hexagonal ThRuH2 [P-6m2, No. 187] was studied in DFT-r2SCAN, where its cell volume per atom equals 13.7 Å3/atom.